Calculated properties

crystal  space group  case  functional  average DOS within approximately ±0.4 eV of the Fermi level [states/eV per atom]
Zr₄NbZn₅  P4/mmm, #123  -  DFT-r2SCAN  0.544
ThSi2-type YSi₂  I4₁/amd, #141  Sb substitutional on Si, on 1 of 36 sublattice sites  HISS  0.307
Ca₃YAl₈  P3m1, #156  Na substitutional on Ca (next to 12 Al and 4 Ca), on 1 of 9 sublattice sites  DFT-r2SCAN  0.471
Ti₃V₂C₅  C2/m, #12  -  TASK  0.323